First-principles data

At the r2SCAN+rVV10 level, Cs3GaTe3 (C2/m) shows an average electron effective mass of 0.83 m_0.
According to r²SCAN, Ba2InF8 (P-1) has an average electron effective mass of 47.00 m_0.
According to r2SCAN+rVV10, ZrI2 (Pmn2_1) has an average electron effective mass of 1.10 m_0.
According to r2SCAN+rVV10, Sc3OCl7 (P3m1) has an average electron effective mass of 2.60 m_0.
According to r²SCAN, YPaN2Te (I4mm) has an average electron effective mass of 2.40 m_0.
At the r2SCAN+rVV10 level, C15H10O2 (P-1) shows an average electron effective mass of 7.50 m_0.
At the r2SCAN+rVV10 level, Rb4Re6S13 (C2/c) shows an average electron effective mass of 1.90 m_0.
At the r²SCAN level, NaNbO3 (Pna21) shows an average electron effective mass of 0.71 m_0.